Simulation summary

NbFeP (space group F-43m, #216), lattice parameters set to NbFeAs values | r2SCAN meta-GGA | mean distance to the nearest neighbour: 2.452 Å | mean distance from the P site to its 4 nearest neighbours: 2.452 Å
RaAlInTe4 (space group I222, #23), uniaxial strain ∥ [100]: +2.4%, transverse dimensions constant | HSE06 hybrid DFT | mean distance to the nearest neighbour: 2.826 Å | shortest distance from Ra to its first shell of neighbours: 3.728 Å | longest distance from Ra to its first shell of neighbours: 3.758 Å
α-tin(II) selenide (space group Pnma, #62), uniaxial strain ∥ [100]: +1.6%, transverse dimensions constant | r²SCAN+rVV10 | mean distance to the nearest neighbour: 2.755 Å | shortest distance from Se to its first shell of neighbours: 2.755 Å | longest distance from Se to its first shell of neighbours: 2.776 Å
cooperite (platinous sulfide), uniaxial strain ∥ [100]: -1.5%, transverse dimensions constant | HSE06 hybrid DFT | mean distance to the nearest neighbour: 2.305 Å | shortest distance from Pt to its first shell of neighbours: 2.303 Å | longest distance from Pt to its first shell of neighbours: 2.311 Å
Ba3MoO6 (space group C2/m, #12), biaxially strained by +2% in the (010) plane, cell otherwise fixed | r2SCAN meta-GGA | mean distance to the nearest neighbour: 2.157 Å | shortest distance from Ba to its first shell of neighbours: 2.618 Å | longest distance from Ba to its first shell of neighbours: 2.821 Å
CdZn5S4Se2 (space group P3m1), on the lattice of MgZn5S4Se2 | r2SCAN meta-GGA | mean distance to the nearest neighbour: 2.360 Å | mean distance from the Cd site to its 4 nearest neighbours: 2.546 Å
BaPt2Zn2 (space group I4/mmm, #139), [100]–[001] shear strain: +1.12% | r2SCAN meta-GGA | mean distance to the nearest neighbour: 2.735 Å | shortest distance from Pt to its first shell of neighbours: 2.578 Å | longest distance from Pt to its first shell of neighbours: 2.720 Å
Ag2CdSiTe4 (space group I-42m), on the lattice of Ag2ZnSiTe4 | r2SCAN meta-GGA | mean distance to the nearest neighbour: 2.604 Å | mean distance from the Cd site to its 4 nearest neighbours: 2.809 Å
YZr2Al (space group P4/mmm, #123), lattice parameters set to ScZr2Al values | r2SCAN meta-GGA | mean distance to the nearest neighbour: 3.095 Å | mean distance from the Y site to its 12 nearest neighbours: 3.096 Å
LiInSe2 (space group P-4m2), on the lattice of LiGaSe2 | r2SCAN meta-GGA | mean distance to the nearest neighbour: 2.433 Å | mean distance from the In site to its 4 nearest neighbours: 2.539 Å
K3In2Br5 (space group I4/mmm, #139), [110]–[001] shear strain: +2.25% | HSE06 hybrid DFT | mean distance to the nearest neighbour: 3.332 Å | shortest distance from K to its first shell of neighbours: 3.327 Å | longest distance from K to its first shell of neighbours: 3.344 Å
YRuO3 (space group Pnma, #62), biaxially strained by +2.4% in the (010) plane, cell otherwise fixed | DFT (PBEsol) | mean distance to the nearest neighbour: 2.097 Å | shortest distance from Ru to its first shell of neighbours: 2.027 Å | longest distance from Ru to its first shell of neighbours: 2.102 Å